Within EAM (force field), ZrTiCu in P4/mmm (remark: doubtful: it relaxed to a cell whose proportions differ from the given one's by over 8%) is found to have a bulk modulus K of 108 GPa.
V₂Se₃ in R3̄c was studied in PBEsol (remark: not the ground state; doubtful), where its bulk modulus K equals 108 GPa.
Within PBEsol, SrCaLa2Au in P4/mmm is found to have a bulk modulus K of 33 GPa.
TaRuCoMg in F4̄3m was studied in PBEsol, where its bulk modulus K equals 203 GPa.